* CaAg6Sn6 (space group Immm): DFT (r2SCAN) imaginary part of the interband dielectric function at 0.5 eV 122, imaginary part of the interband dielectric function at 0.75 eV 66, imaginary part of the interband dielectric function at 1 eV 46, imaginary part of the interband dielectric function at 1.25 eV 37, imaginary part of the interband dielectric function at 1.5 eV 36, imaginary part of the interband dielectric function at 2 eV 26